Simulation summary

transition-state theory on optB88-vdW//r²SCAN+rVV10 run on a-Si₃N₄ slab terminated by NH₂ (4.3 nm⁻²) and NH (4.3 nm⁻²), reaction N-H* + Hf(NMe2)4 → N-Hf(NMe2)3* + HNMe2 (Hf(NMe2)4 = tetrakis(dimethylamido)hafnium) at a full inhibitor layer of methanesulfonic acid (bound by MeSO3H + NH2* → CH3SO3* + NH3; 3.4 per nm²), less one molecule per cell,, 1.16 nm² cell, gas at 10 Pa (remark: not checked against measurements; its edge-sharing tetrahedra may be unusually reactive; one patch of a glass that a learned potential made; the slab has a lower form; with estimated vibrations) finished: log10 of the net rate per site in s⁻¹, ignoring competing reactions (150 °C) = -10.7, log10 of the net rate per site in s⁻¹, ignoring competing reactions (250 °C) = -10.1, log10 of the net rate per site in s⁻¹, ignoring competing reactions (350 °C) = -9.7
r²SCAN on HSE06 geometries run on monoclinic ZrO₂ (space group P2₁/c, monoclinic), As_O center, charge 0, spin 1/2, on the O site with 3 Zr at a mean 2.09 Å, about C1 symmetry, nucleus: Zr with 6 O at 2.07 to 2.29 Å and 1 As at 2.53 Å, 2.53 Å from the atom with the most spin (remark: this charge is never the stable one; the isotropic part lacks core polarization; in a test radical the isotropic part was over 25% off the all-electron value) finished: axial ⁹¹Zr hyperfine coupling b (A∥ = a + 2b) = -8.55 MHz